Calculated properties

compound  system  method  remark  ⟨d⟩ of the stretching bonds [angstrom]
OH-terminated α-cristobalite SiO₂(101) with 4.9 single Si-OH groups per nm²  band of the O-C stretch of CH2 bonded to C and O (mixed with the skeletal bend at CH2 bonded to C and O; rock of CH2 bonded to C and O; the lower in wavenumber of 2 such; one mode per cell) at the reacting site after the step O-HfCl3* + glycol → O-HfCl2(OCH2CH2OH)* + HCl (earlier: HfCl4 binds at O-H and loses Cl as HCl), 1.6 nm² cell  rev-vdW-DF2  the product may have lower forms  1.457